Calculated properties

| crystal | space group | case | method | remark | result |
|---|---|---|---|---|---|
| the reaction SiClI3* → SiI3* + Cl* on Ni/Si-terminated NiSi(010) (axes b < a < c) | - | - | optB88-vdW//rev-vdW-DF2 | the same calculation in rev-vdW-DF2 missed its lab check; it probably has a faster way to split; only an estimate, as no saddle converged; a reactant or product has no intact minimum | energy of the activated complex relative to the reactant in the gas phase -1.55 eV |
| Ge(100)-(2×1):H with one H per dimer atom | - | etch step (*Ge)2Ge(OH)2 + H2O(g) + NH3(g) → (*Ge)Ge(OH)3 + *GeH + NH3(g) (H2O breaking the Ge-Ge back bond, with NH3 as the proton's relay; once the site has reacted with 1 H2O), 1.28 nm² cell | rev-vdW-DF2//r²SCAN+rVV10 | r2SCAN+rVV10 missed its lab check on barriers; a barrierless path may exist; a higher saddle may lie on the way; the saddle covers only a later part of the step | activation energy from the adsorbed state 1.66 eV; transition-state energy minus the sum of the isolated reactant energies 0.68 eV |
| SiO₂(101) (α-cristobalite, 4.9 single silanols/nm²) | - | band of the Si-O stretch of OH bonded to Hf and Si (one mode per cell) at the reacting site after the step O-HfCl3* + H2Se → O-HfCl2(SeH)* + HCl (earlier: HfCl4 binds at O-H and loses Cl as HCl), 1.6 nm² cell | PBEsol | such values missed their lab check in r2SCAN+rVV10; the product may have lower forms | harmonic vibrational wavenumber ν̃ 801 cm^-1 |
| Ru(Me-amd)2(CO)2 adsorbed on Ru(10-15) precovered with 1.8 Me-amd per nm² | - | 1.69 nm² cell, Me-amd: N,N'-dimethylacetamidinate | r²SCAN+rVV10//rev-vdW-DF2 | the same calculation in rev-vdW-DF2 missed its lab check on clean surfaces; an adsorbed state may be short-lived; it binds differently on the clean surface | coverage-induced change in adsorption energy from the clean surface (positive if weaker) 1.63 eV |
| hydroxylated monoclinic HfO₂(1̄11) surface with terminal and bridging OH densities of 2.3 and 2.3 nm⁻², respectively | - | reaction Co(CO)3(NO) → Co(CO)2(NO)* + CO (neutral ligand's displacement), 1.31 nm² cell | transition-state theory on RPBE//r²SCAN+rVV10 | not checked against measurements; a higher saddle may lie on the way | log10 of the reaction rate per free site in s⁻¹ from the gas at 1 Torr and 100 °C -24.3; log10 of the reaction rate per free site in s⁻¹ from the gas at 1 Torr and 200 °C -19.1; log10 of the reaction rate per free site in s⁻¹ from the gas at 1 Torr and 300 °C -15.6; log10 of the reaction rate per free site in s⁻¹ from the gas at 1 Torr and 400 °C -13.1 |
| additional S atom in a-Ti₃₅Al₁₅N₅₀ | - | mean over cells, without zero-point energy | r²SCAN | not checked against measurements; a site's energy may be too low, if the glass itself settled; a most stable site has a host atom moved to another place, and a lower one may have been missed; the glass itself settled at a site, which makes this unsure; a learned potential made the glass | incorporation energy per atom at the most stable site (triplet S₂ gas reference) -2.79 eV |
| Si(001)-(2×1):H surface (termination intact outside the sites involved) | - | band of the bend of SiH bonded to three Si (2 modes per cell) at the reacting site after the step Ge2H6(g) → Ge2H5* + H* (at the two atoms of one dimer (bare Si and bare Si)), 2.4 nm² cell | PBEsol | the product may have lower forms | intensity-weighted harmonic frequency ΣI_iω_i/ΣI_i 587 cm^-1 |
| amorphous Ga-Zn oxide (Ga:Zn = 1:5) | - | O atom (neighbours Ga at 1.83 Å (which has 4 O), Zn at 1.96 Å (4 O), Zn at 1.99 Å (4 O), Zn at 2.44 Å (5 O)), defect-free, quenched sample 7, 1 eV broadening, energy scale calibrated to ZnO's measured peak | r²SCAN with a full core hole | not checked against measurements; a learned potential made the glass | O K-edge absorption cross section at the 1st of 2 peaks 0.97 Mb; absolute height of the 2nd of 2 peaks in the oxygen K-edge absorption spectrum 0.84 Mb |
| adsorbate-free hexagonal La₂O₃(0001) | - | C atom (bonded to 2 H, C and S) of intact adsorbed EtSH, coverage 0.83 per nm² | r²SCAN on r²SCAN+rVV10 geometries | at best metastable, as a reacted form is lower; a little less sure, as it converged slowly | C Bader charge (core-hole state, incl. hole charge) -1.05 e; ΔN_Bader of the adsorbate (core-hole state minus ground state, overestimates charge transfer) 0.12 |
| MoCl₅(ads) on Si-precovered Mo(321) with an Si areal density of 5.4 × 10^14 cm⁻² | - | 1.11 nm² cell | RPBE//rev-vdW-DF2 | the same calculation in rev-vdW-DF2 missed its lab check on clean surfaces; an adsorbed state may be short-lived; it may split as it lands | Ead (negative = bound) -2.46 eV |
| WN | Pm-3m | La on W's site | r²SCAN | not checked against measurements | La impurity formation energy, referenced to bulk La and bulk W 4.18 eV |
| pristine (0001) facet of Co | - | ordered monolayer of the phosphonic acid C11H26NO3P (R-PO(OH)2 → RPO3H* + ½ H2, R = 11-aminoundecyl) | rev-vdW-DF2 | not checked against measurements; a small difference, which magnifies errors | differential reaction energy per molecule from 3.17 to 3.81 molecules/nm² (negative = favorable) -2.3 eV; differential reaction energy per molecule from 3.81 to 4.76 molecules/nm² (negative = favorable) -3.1 eV |
| a shorted capacitor of tetragonal (P4mm) PbZr0.5Ti0.5O3 (001) between V(001) electrodes | - | 17 cation planes thick, ending in (Zr,Ti)O2, ordered alloy, bcc V strained to fit the film, abrupt single-domain model, planes counted from the interface that the polarization points away from | r²SCAN+rVV10 | not checked against measurements; the electrode is strained by up to 5.3% | electronic density of states D(EF) in cation layer 13 0.22 per eV per cation; electronic density of states D(EF) in cation layer 14 0.013 per eV per cation; electronic density of states D(EF) in cation layer 15 0.38 per eV per cation; electronic density of states D(EF) in cation layer 16 0.017 per eV per cation; electronic density of states D(EF) in cation layer 17 0.34 per eV per cation |
| CHCHC(C)CHCH adsorbed on Si-terminated HfSi(210) (axes b < c < a) | - | - | r²SCAN+rVV10//rev-vdW-DF2 | the same calculation in rev-vdW-DF2 missed its lab check | formation energy relative to CH₄(g) and H₂(g) 7.88 eV |
| gallium aluminum arsenide Ga₇AlAs₈ | F4̄3m | Ir-on-Al substitution (Ir_Al), an ordered alloy | r²SCAN | - | QTAIM charge of the Ir atom with the defect in the +2 charge state -0.22 e; QTAIM charge of the Ir atom with the defect in the +1 charge state -0.24 e; QTAIM charge of the Ir atom with the defect in the 0 charge state -0.30 e; QTAIM charge of the Ir atom with the defect in the -2 charge state -0.39 e |
| Ge (Fd-3m) with Se on 0.781% of the Ge sites (3.4×10²⁰ cm⁻³) | - | periodic array of neutral dopants, at the undoped r2SCAN lattice, no spin-orbit coupling, conduction band edge taken at L | LAK on r²SCAN geometries | not checked against measurements; its carriers are neither clearly free nor bound | spin magnetic moment per dopant atom 0.11 Bohr magnetons; site-projected magnetic moment of Se 0.00 Bohr magnetons; contribution of Se's neighbours to the magnetic moment 0.05 Bohr magnetons |
| amorphous Al₂O₃ surface at a coverage of 7.2 OH per nm² | - | C atom (in C12H31MoN4; bonded to N and 3 C; one of 2 alike) of reacted Mo(NtBu)2(NMe2)2 (turned into C12H31MoN4 (with H from the slab, on O)), coverage 0.45 per nm² | HSE06 ΔSCF on r²SCAN+rVV10 geometries | its lab check passed, but had no case like this; one small patch, and a learned potential made the glass; the surface is metastable, as it has a lower form; other products may be lower | C 1s binding energy (referenced to the vacuum level of the adsorbate-free surface, calibrated to one measured line) 291.62 eV |
| gallium nitride GaN | P6₃mc | P_N at the perfect basal screw dislocation, Burgers vector 1/3⟨11-20⟩, line along ⟨11-20⟩, core structure: shuffle set, in the middle of a six-membered ring, one defect per 12.7 Å of line | r²SCAN | not checked against measurements | core-site defect level (+2/0) above bulk Ev 0.70 eV |
| molybdenum carbide MoC | P6̄m2 | interstitial Rh (Rhᵢ) diffusion | r²SCAN | not checked against measurements | activation energy for migration within the (001) plane 1.04 eV; upper-bound activation energy for migration in three dimensions 2.82 eV; transition-state solution energy of Rh, highest saddle, vs. elemental bulk Rh 9.99 eV; energy of the true interstitial relative to the lowest-energy configuration, in which it occupies a host site 0.43 eV; migration barrier for purely interstitial diffusion, without occupying a host lattice site 2.39 eV |
| amorphous In-Ga-Zn-O (In:Ga:Zn = 1:1:2) | - | O atom (bonded to 1 In and 3 Zn; 2.72 Å from the defect) at an O vacancy holding one H (charge -1; as H on metal; the missing O was bonded to 1 In and 3 Zn; nearest metals Zn at 1.7 Å, In at 1.8 Å, Zn at 2.2 Å, Zn at 2.5 Å and Zn at 3.5 Å) | LAK on r²SCAN geometries | such values missed their lab check; a learned potential made the glass; it may ionize in a larger cell; metals trap two of the electrons, and in HSE06 such forms are almost never as stable as charge +1 | ¹⁷O quadrupolar coupling constant C_Q -1.55 MHz |
| HCOOH adsorbed on fluorinated monoclinic ZrO2(-111), with 18.0 F per nm² | - | coverage 0.75 per nm², intact | r²SCAN+rVV10 | not checked against measurements; the surface is metastable, as it has a lower form; a bond of the surface opens | energy of adsorption, negative when adsorption is favorable -1.23 eV |
| gaseous GaMe2(OEt) | - | name: ethoxodimethylgallium | binary-encounter-Bethe (BEB) theory on G0W0 levels//ωB97X-D3(BJ) | not checked against measurements | electron impact energy at maximum σ_ion 77 eV |
| polar orthorhombic (Pca21) Hf0.5Zr0.5O2 with La on 3.12% of the cation sites and P on 3.12% of the cation sites | - | stress-free, one quasi-random Hf15Zr15LaPO64 cell | r²SCAN | not checked against measurements | average ion-clamped dielectric constant ε∞ 4.79 |
| Pt2Al3 | P-3m1 | free-standing 3.11 nm thick (0001) film, 30 atomic layers, both faces Al-terminated and cut 0.97 Å above the next Pt layer, 300 K, current along [1-100] | r²SCAN | not checked against measurements | conductance per unit width in the ballistic limit (Fermi energy shifted by -0.2 eV) 20.4 G₀/nm; conductance per unit width in the ballistic limit (Fermi energy shifted by -0.1 eV) 19.8 G₀/nm; conductance per unit width in the ballistic limit (Fermi energy shifted by +0.1 eV) 17.9 G₀/nm; conductance per unit width in the ballistic limit (Fermi energy shifted by +0.2 eV) 16.7 G₀/nm |